CaZn31O16Se16 [C2] by r2SCANh → computed energy gap 1.84 eV
HfTi4N4 [I4/m] by r2SCAN meta-GGA (remark: −3.58 eV on another face) → r2SCAN-calculated adsorption energy E_ads for CO -3.305 eV